According to the study of a defect (r2SCAN, against HSE06's band edges), an interstitial P atom (P_i) in δ′-strontium metasilicate has an E_f(defect) at EF = (EV + EC)/2 for the most favorable chemical potentials of 4.39 eV and an interstitial E_f at EF = Eg/2 (elemental chemical potential) of 4.37 eV.